According to r2SCAN+rVV10, a surface W atom (bonded to H and 10 W, and to C of the adsorbate; level with the adsorbate-free surface's top heavy atom; one of 2 alike) beside the adsorbed product of the step Et* → CH2=CH2* + H* (earlier: Et is adsorbed alone) on pristine tungsten (110) substrate (coverage 0.88 per nm²) (remark: the product may have lower forms) has a bond length W-H of 2.01 Å, a shortest bond length W-W of 2.69 Å, a longest bond length W-W of 3.16 Å and a bond length W-C (to the adsorbate) of 2.34 Å.